Computed values

formula  space group  system  functional  lowest optical-branch frequency at the BZ center (negative for an imaginary mode) [cm⁻¹]
ScNbCr4  F-43m  -  hybrid DFT (HSE06)  203.1
InGa3P4  P3m1  (10-10) in-plane biaxial strain of -2.4%  DFT-PBEsol  45.47